First-principles data

rhombohedral Ag₃VO₄ (R3m) was studied in DD-r2SCANH with spin-orbit coupling, where its DD-r2SCANH minimum direct gap minus fundamental gap equals 0.55 eV.
Within DD-r2SCANH, rhombohedral MgAl₂O₄ (R-3m) is found to have a DD-r2SCANH minimum direct gap minus fundamental gap of 0.00 eV.
orthorhombic BaBiS₂F (Aem2) was studied in DD-r2SCANH with spin-orbit coupling, where its DD-r2SCANH minimum direct gap minus fundamental gap equals 0.05 eV.
Lu2B4O9 (Pc) was studied in DD-r2SCANH with spin-orbit coupling, where its DD-r2SCANH minimum direct gap minus fundamental gap equals 0.00 eV.
Within DD-r2SCANH, monoclinic CaC₂ (P2) is found to have a DD-r2SCANH minimum direct gap minus fundamental gap of 0.13 eV.
Within DD-r2SCANH, cubic Ca₃Al₂Si₃O₁₂ (Ia-3d) is found to have a DD-r2SCANH minimum direct gap minus fundamental gap of 0.00 eV.
Within DD-r2SCANH with spin-orbit coupling, RbPaS3 (Pm-3m) is found to have a DD-r2SCANH minimum direct gap minus fundamental gap of 0.00 eV.
Within DD-r2SCANH with spin-orbit coupling, cubic BiNbO₄ (P2₁3) is found to have a DD-r2SCANH minimum direct gap minus fundamental gap of 0.01 eV.
Within DD-r2SCANH with spin-orbit coupling, SrScAlTiO6 (R3) is found to have a DD-r2SCANH minimum direct gap minus fundamental gap of 0.00 eV.
Within DD-r2SCANH with spin-orbit coupling, defect chalcopyrite ZnAl₂Se₄ is found to have a DD-r2SCANH minimum direct gap minus fundamental gap of 0.00 eV.
rhombohedral AlF₃ (R3m) was studied in DD-r2SCANH, where its DD-r2SCANH minimum direct gap minus fundamental gap equals 0.00 eV.
tetragonal AlPO₄ (P-4m2) was studied in DD-r2SCANH, where its DD-r2SCANH minimum direct gap minus fundamental gap equals 0.03 eV.
w-BN (P6₃mc) was studied in DD-r2SCANH, where its DD-r2SCANH minimum direct gap minus fundamental gap equals 3.66 eV.
Within DD-r2SCANH with spin-orbit coupling, A-type Y₂O₃ (P-3m1) is found to have a DD-r2SCANH minimum direct gap minus fundamental gap of 0.38 eV.
rhombohedral MgZrO₃ (R3c) was studied in DD-r2SCANH with spin-orbit coupling, where its DD-r2SCANH minimum direct gap minus fundamental gap equals 0.00 eV.
Within DD-r2SCANH with spin-orbit coupling, monoclinic GeS₂ (Cc) is found to have a DD-r2SCANH minimum direct gap minus fundamental gap of 0.00 eV.
Within DD-r2SCANH with spin-orbit coupling, monoclinic AgGaTeS (Cc) is found to have a DD-r2SCANH minimum direct gap minus fundamental gap of 0.00 eV.
monoclinic LiGaBr₄ (P2₁/c) was studied in DD-r2SCANH with spin-orbit coupling, where its DD-r2SCANH minimum direct gap minus fundamental gap equals 0.00 eV.
Within DD-r2SCANH with spin-orbit coupling, Ag3VS4 (P-43m) is found to have a DD-r2SCANH minimum direct gap minus fundamental gap of 0.24 eV.
tetragonal YPO₄ (P-4m2) was studied in DD-r2SCANH with spin-orbit coupling, where its DD-r2SCANH minimum direct gap minus fundamental gap equals 0.00 eV.
Within DD-r2SCANH, monoclinic Ca₂(C₂O₄)(O₂) (C2/m) is found to have a DD-r2SCANH minimum direct gap minus fundamental gap of 0.52 eV.
Within DD-r2SCANH, orthorhombic Al₂O₃ (Pna2₁) is found to have a DD-r2SCANH minimum direct gap minus fundamental gap of 0.00 eV.
Within DD-r2SCANH with spin-orbit coupling, orthorhombic NaNbO₃ (Cmcm) is found to have a DD-r2SCANH minimum direct gap minus fundamental gap of 0.09 eV.
triclinic HgTaF₆ (P-1) was studied in DD-r2SCANH with spin-orbit coupling, where its DD-r2SCANH minimum direct gap minus fundamental gap equals 0.06 eV.